DFT results

GeSi2C2 in #160 was studied in rev-vdW-DF2, where its cell volume per atom equals 13.3 A^3/atom.